Simulation summary

[r²SCAN+rVV10] Ac2Th2O7 (No. 227): bulk modulus B = 134 GPa